DFT results

At the transition-state theory on rev-vdW-DF2//r²SCAN+rVV10 (no better than guessing on published processes) level, the initial uptake of bis(cyclopentadienyl)ruthenium after the inhibitor acetic acid (100 Pa; a full layer wherever it stays) on bare Ru(0001) against SiOCH (modelled by methylated amorphous SiO₂ with 2.8 Si-CH₃ and 1.4 OH per nm²) (precursor at 10 Pa) (remark: this method missed its lab check on sticking probabilities; first steps on ideal surfaces, not a film's selectivity; one patch of a glass that a learned potential made; the slab may have a lower form; this approach missed its lab check on selectivity; uptake on Ru(0001) may be too low) shows a log10 of the uptake rate ratio of Ru(0001) to SiOCH at 150 °C of -45.2, a log10 of the uptake rate ratio of Ru(0001) to SiOCH at 250 °C of -37.5 and a log10 of the uptake rate ratio of Ru(0001) to SiOCH at 350 °C of -32.0.